Computed values

1. RhAl [Pm-3m], randomly placed Ti atoms on Al sites, 11.8 per 100 lattice sites, or 24% of the Al sites: DFT-PBEsol typical spacing from one titanium atom to the closest other titanium atom 3.07 angstrom, typical separation of Ti from its nearest Al neighbour 2.97 angstrom, typical separation of Ti from its nearest Rh neighbour 2.58 angstrom, typical spacing from one aluminum atom to the closest other aluminum atom 2.98 angstrom, typical separation of Al from its nearest Rh neighbour 2.58 angstrom, typical spacing from one rhodium atom to the closest other rhodium atom 2.98 angstrom